First-principles data

Task: estimate the vdW-DF2 result for iPrNH2 adsorbed on bare Cu(111) (undissociated, 1.14 molecules/nm²).
Answer: shortest N-Cu bond length between adsorbate and surface 2.22 Å